crystal	symmetry	system	theory	remark	result
KAuO2	Cmcm	-0.75% biaxial strain in the (001) plane	optB88-vdW	-	computed Eg 1.35 eV
PdNi2Al	P4/mmm	-	r2SCAN	-	lowest zone-centre optic mode frequency (negative when imaginary) 156.1 cm-1
SnSe2	R-3m	-	rVV10	without LO-TO splitting	highest phonon wavenumber at q = 0 (without LO–TO splitting) 222 cm-1
Na2InGaS4	I-4	-	HSE06	-	me* 0.30 m₀
wurtzite BP	P63mc	+3% uniaxial strain along [11-20]	r2SCAN	-	average strain perpendicular to the loading direction -0.246 %
Ga3AlN2P2	P3m1	-0.75% uniaxial strain along [11-20]	vdW-DF-C09	-	electronic density of states near the Fermi level (within about 0.2 eV) 0.092 states/eV per atom
SnGeSi4	Imm2	at 2 GPa	HSE06	-	computed lowest direct band-gap energy E_dir 0.858 eV
RbK2InCl4	P2/m	-1.5% biaxial strain in the (001) plane	PBEsol	-	E_strain 1.001 meV per atom; half-trace of the in-plane stress tensor (compression negative) -0.341 GPa
CdSiF6	R-3	-	HSE06	-	computed lowest direct band-gap energy E_dir 7.749 eV; hole effective mass mh* harmonically averaged over directions 2.586 m₀
AgRbK2OI2	I4mm	-	N12	-	formation enthalpy -0.97 eV atom⁻¹
RbSrSbCl6	P312	-	PBEsol	-	computed Eg 3.55 eV
Rb2Te5	C2/m	-	HSE06	-	computed lowest direct band-gap energy E_dir 1.239 eV
La2PtPdP2	P-6m2	-2% biaxial strain in the (0001) plane	PBEsol	-	average volume per atom 20.1 A^3/atom
KAg2RhF6	R-3	-	HSE06	-	computed lowest direct band-gap energy E_dir 4.019 eV
Ca3Y	Pm-3m	-	TM	-	average volume per atom 38.7 A^3/atom
Sr2SCl2	R-3m	-	vdW-DF3-opt2	-	formation enthalpy -2.53 eV atom⁻¹
Ca4MgS5	Immm	-	PBEsol	-	mean electronic dielectric constant ε∞ 5.315; orientationally averaged refractive index in the long-wavelength limit 2.305
CrN	P63mc	on the lattice of MoN	r2SCAN	doubtful	lowest zone-centre optic mode frequency (negative when imaginary) 88.04 cm-1
Zn2CdHgS3Se	Amm2	-	PET-OMat-S (machine-learned potential)	-	average volume per atom 24.1 A^3/atom
ScNiAs	F-43m	-1% biaxial strain in the (001) plane	rSCAN	-	computed Eg 0.55 eV
SrCrO4	I41/amd	-	PBEsol	doubtful	hole effective mass mh* harmonically averaged over directions 5.130 m₀
MgScRh4	F-43m	on the lattice of MgLaRh4	r2SCAN	-	mean nearest-neighbour distance 2.801 angstrom; average Sc-site bond length (16 nearest neighbors) 3.143 angstrom
LaY2NO2	P-3m1	on the lattice of LaSc2NO2	PBEsol	-	e-ph resistivity at room temperature (I ∥ ab) 9.784 micro-ohm cm; ρc (phonon-limited, 300 K) 13.78 micro-ohm cm; electron-phonon mass enhancement parameter λ 0.295; electronic mean free path at room temperature 16.22 nm
Al7P4Sb3	R3	-	SevenNet-l3i5 (machine-learned potential)	-	G_Hill 30.64 GPa; polycrystalline Young's modulus (Hill) 78.97 GPa; elastic stiffness constant C11 107.4 GPa; elastic stiffness constant C12 42.24 GPa; elastic stiffness constant C13 37.27 GPa; elastic stiffness constant C33 112.1 GPa
Sr2MgSe3	Immm	-	PET-MAD-S 1.6 (machine-learned potential)	-	average volume per atom 27.4 A^3/atom
CuInSSe	Cc	-	PET-OMAD-S (machine-learned potential)	-	θD^el 238.3 K
In2Al3PAs4	I-4m2	+2.4% shear strain between [001] and [100]	HSE06	-	computed lowest direct band-gap energy E_dir 1.762 eV
TiSe2	Pbcn	-	LDA	-	electronic density of states near the Fermi level (within about 0.4 eV) 0.411 states/eV per atom
InGa4PAs4	R3m	-	PET-OMat-S (machine-learned potential)	-	lowest zone-centre optic mode frequency (negative when imaginary) 37.74 cm-1
LuScIn	P4/nmm	on the lattice of LaScIn	PBEsol	doubtful	e-ph resistivity at room temperature (I ∥ ab) 191.9 micro-ohm cm; ρc (phonon-limited, 300 K) 229.0 micro-ohm cm; electron-phonon mass enhancement parameter λ 1.285; electronic mean free path at room temperature 1.246 nm
MgPd5	P-62m	-	HSE06	-	average volume per atom 15.2 A^3/atom
K2SCl4	I4/mmm	-	LAK	doubtful	me* 0.74 m₀